Simulation summary

Q: What does HSE06-D3//r2SCAN+rVV10 give for WF6 on α-Al2O3(0001) chlorinated to 5.1 terminal Cl per nm², with 5.1 bridging OH per nm² (coverage 0.73 × 10¹⁴ cm⁻², molecular state) (remark: not checked against measurements; at best metastable, as a reacted form is lower in r2SCAN+rVV10)?
A: The ΔE_ads (negative means binding) is -0.29 eV.

Q: What does rev-vdW-DF2//r2SCAN+rVV10 give for acetic acid adsorbed on bare amorphous HfO2 (coverage 0.84 × 10¹⁴ cm⁻², molecular state) (remark: not checked against measurements; one small patch, and a learned potential made the glass; at best metastable, as a reacted form is lower in r2SCAN+rVV10)?
A: The ΔE_ads (negative means binding) is -1.70 eV.